[DFT-PBEsol] AuCu5Ga2 (space group I4/mmm), neutral Au-on-Cu antisite (next to 2 Au, 6 Cu and 4 Ga), 32-atom supercell: mean density of states in a window of roughly ±0.4 eV centred on E_F = 0.300 states/eV per atom
[DFT (r2SCAN)] AsBiHf4P2 (space group P-6m2), Ti substituting for Hf (3-fold site), 1/16 substitution: mean density of states in a window of roughly ±0.4 eV centred on E_F = 0.279 states/eV per atom
[LAK] BaSrMg4 (space group F-43m), neutral Mg vacancy, 24-atom cell: mean density of states in a window of roughly ±0.4 eV centred on E_F = 0.772 states/eV per atom
[DFT (r2SCAN)] Sc2Cu2Al2InSn (space group Cmmm): mean density of states in a window of roughly ±0.4 eV centred on E_F = 0.421 states/eV per atom, mixing energy relative to ScCuAlSn and ScCuAlIn in the Pmmm structure = -4.902 meV per atom
[rev-vdW-DF2] PtSe2Te2Zr (space group P3m1): mean density of states in a window of roughly ±0.4 eV centred on E_F = 0.331 states/eV per atom
[HISS] As2GeLa4 (space group I-42d): mean density of states in a window of roughly ±0.4 eV centred on E_F = 0.720 states/eV per atom
[DFT-PBEsol] InTe (space group Fm-3m), Ir substituting for In, 1/16 substitution: mean density of states in a window of roughly ±0.4 eV centred on E_F = 0.405 states/eV per atom
[hybrid DFT (HSE06)] Sr2Pt3AgSn4 (space group P-4m2): mean density of states in a window of roughly ±0.4 eV centred on E_F = 0.372 states/eV per atom
[r²SCAN+rVV10] HfNi6Ta (space group P-6m2), neutral Ni vacancy defect (site 1 of 2), 24-atom supercell: mean density of states in a window of roughly ±0.4 eV centred on E_F = 0.442 states/eV per atom
[DFT (r2SCAN)] GeSc5Se5 (space group C2/m): mean density of states in a window of roughly ±0.4 eV centred on E_F = 0.242 states/eV per atom
[DFT (r2SCAN)] Ca2Rh4SbSn3 (space group P-4m2): mean density of states in a window of roughly ±0.4 eV centred on E_F = 0.479 states/eV per atom
[hybrid DFT (HSE06)] GeSSc2 (space group R-3m), Cl substituting for S, 1/7 substitution: mean density of states in a window of roughly ±0.4 eV centred on E_F = 0.156 states/eV per atom